Task: estimate the TASK result for interstitial O near the interface of amorphous Al2O3 on monolayer MoS2 (2.1 Å into the amorphous Al2O3 from interface 1, bonded to 1 Al + 1 O at charge +2, bonded to 2 Al + 1 H at charge -2) (remark: one site in one model; one charge is only metastable; the glass itself may hold the carrier; its depth differs with its charge; the same calculation in HSE06 missed its lab check).
Answer: E_t − E_V (+1/0, ML MoS₂) -0.72 eV

Task: estimate the HISS result for a Mo vacancy near the interface of amorphous HfO2 on monolayer MoS2 (3.0 Å into the monolayer MoS2 from interface 1, at a site bonded to 6 S) (remark: one site in one model; a metastable level in HSE06; includes a wider rearrangement of the stack; the carrier is trapped on other atoms nearby; not converged with the cell's size; the same calculation in HSE06 missed its lab check).
Answer: E_t − E_V (0/-1, ML MoS₂) 1.74 eV

Task: estimate the TASK result for the Mo_Si defect near the amorphous SiO₂/1L MoS₂ interface (3.1 Å into the amorphous SiO2 from interface 2, at a site bonded to 4 O) (remark: one site in one model; includes a wider rearrangement of the stack; the same calculation in HSE06 missed its lab check).
Answer: E_t − E_V (+1/0, ML MoS₂) 0.26 eV